Calculated properties

At the DFT-HSE06 level, V on Si's site with added H near the interface of nitrided SiO2 on the polar faces of 4H-SiC (3.1 Å into the 4H-SiC from interface 1, the Si face, (0001), of 4H-SiC against nitrided SiO2) (remark: one site in one model; not checked against measurements) shows a binding energy of H (positive for bound) referenced to the H interstitial 4.9 Å deep in 4H-SiC, E_F at the valence-band maximum of 4H-SiC of 1.09 eV, an energy gained by moving H from an interstitial site 4.9 Å into 4H-SiC to the bound site, E_F at the gap centre of 4H-SiC of 1.43 eV and a binding energy (positive if bound) relative to interstitial H 4.9 Å into the 4H-SiC, Fermi level at the CBM of 4H-SiC of 0.55 eV.